DFT results

AlLa3Cl2 (space group P4/mmm) / r2SCAN+rVV10 / theoretical electronic band gap: 0.00 eV
Cu<sub>3</sub>Cl<sub>4</sub> (space group I-42m, no. 121) / r²SCAN / theoretical electronic band gap: 0.00 eV